Simulation summary

formula  case  theory  remark  vibrational frequency in the harmonic approximation [cm⁻¹]
(101)-oriented alpha-cristobalite SiO2 with 4.9 Q3 Si-OH surface sites per nm²  band of the bend of OH bonded to Ge (the lower in wavenumber of 2 such; one mode per cell) at the reacting site after the step Ge-O-H* + HfCl4 → Ge-O-HfCl3* + HCl (earlier: GeCl4 binds at O-H and loses Cl as HCl, then H2O replaces the grafted group's Cl with OH, releasing HCl (three times)), supercell cross-section 1.6 nm²  rev-vdW-DF2  such values missed their lab check in r2SCAN+rVV10; the product may have lower forms  936